Computed values

When the point defect Zn_Al (next to 4 Ag, 1 Cu and 1 Ni) in NiAg2Cu2Al5 intermetallic (Cm) (1 in 15) is calculated with r2SCAN meta-GGA, the average DOS within approximately ±0.4 eV of the Fermi level is 0.246 states/eV per atom. When Pb substituting for As (site 2 of 2) in TiAs (P63/mmc) (1 in 16) is calculated with DFT (PBE), the average DOS within approximately ±0.4 eV of the Fermi level is 0.575 states/eV per atom. When Hf substituting for Zr in ZrTaN2 (P-6m2) (1 in 9) is calculated with r2SCAN+rVV10, the average DOS within approximately ±0.4 eV of the Fermi level is 0.355 states/eV per atom. We ran DFT (PBEsol) on the titanium niobium aluminum carbide TiNbAlC (P-3m1) and found that its average DOS within approximately ±0.4 eV of the Fermi level is 0.348 states/eV per atom.